{"formula": "transition state of the gas-phase ligand exchange Ir(Me-amd)(CO)2 + SiH3N(CH3)2 → Ir(N(CH3)2)(CO)2 + SiH3N(C(CH3)(NCH3))(CH3)", "case": "singlet path, step 2 of 2; Me-amd: N,N'-dimethylacetamidinate", "xc": "ωB97X-D3(BJ)", "r_Ir–N (bond cleaved in the reaction) [Å]": 2.23, "Mayer bond index of the Ir-N bond that the reaction cleaves": 0.28, "r_Si–N (bond cleaved in the reaction) [Å]": 2.99, "Mayer bond index of the Si-N bond that the reaction cleaves": 0.04, "Ir–N distance (bond formed in the reaction) [Å]": 2.04, "Mayer bond order of the Ir–N bond formed in the reaction": 0.57}